Simulation summary

hexagonal diamond elemental silicon, neutral H(i) defect, 36-atom simulation cell, with respect to the elemental phases | DFT (r2SCAN) | formation energy 1.70 eV
Nb2CO (P-6m2, hexagonal), (11-20) surface, t_film = 7.5 Å | DFT (LDA) (remark: doubtful: it includes the strain energy of another functional's geometry) | surface energy 3.04 J/m²
MoWS2Te2 (Cm, monoclinic), sheet, 2-layer-thick film | PET-OMat-S+D3(BJ) (machine-learned potential) | cleavage energy 0.54 J/m²
ZnMgO2, (001) film, film thickness ~9 Å, {100}-oriented with respect to the parent cubic axes | PBEsol+D3(BJ) | calculated band gap 1.27 eV
WMoSi4 (Cmmm, orthorhombic) | SCAN (remark: doubtful) | density of states within about 0.2 eV of the Fermi level 0.064 states/eV per atom
MnCrO4 (Cmmm, orthorhombic) | DFT (PBE) | lattice constant a 6.284 Å | lattice constant b 6.291 Å | lattice constant c 2.890 Å
rhombohedral lithium metaniobate (R3c, rhombohedral), Co(Li) defect, site fraction 1/8 | DFT (PBEsol) | net spin moment of the cell 2 μB | largest spin moment on one atom 1.992 μB
Ga3AlN4 (P3m1), Ge substituting for Al, 1 in 4 | rSCAN (remark: doubtful: it includes the strain energy of another functional's geometry) | substitution energy 4.85 eV
GeSb2SeTe3, neutral Se vacancy in a sheet, 28-atom cell | DFT (LDA) | height between the outermost atoms 10.50 Å | mean outward shift of the defect site's first shell of neighbours -0.070 Å | largest shift of a host atom 0.199 Å
BiInAg (Imm2, orthorhombic) | AM05 | calculated band gap 0.00 eV
Li4NF (I41/a, tetragonal), neutral Va(N) defect, 24-atom simulation cell | DFT (PBEsol) (remark: doubtful) | calculated widest gap near the Fermi level 0.837 eV
Ta2AsP (Imm2, orthorhombic), Nb(Ta) defect (next to 2 As and 4 P), x_Nb = 25% | DFT (PBEsol) | density of states within about 0.4 eV of the Fermi level 0.206 states/eV per atom
BaLi4N2 (I41/amd, tetragonal), (110) surface, t_film = 4.1 Å | DFT (PBE) | ionization potential 2.17 eV
Ba3HfTi2O9 (Pmm2), K substituting for Ba (site 1 of 2), 1 in 6 | RPBE (remark: doubtful) | net spin moment of the cell 0.003 μB | largest spin moment on one atom 0.000 μB
SiGe (Iba2) | DFT (LDA) | density of states within about 0.4 eV of the Fermi level 0.157 states/eV per atom
VZrHfSe6, sheet | DFT (LDA) | work function 5.79 eV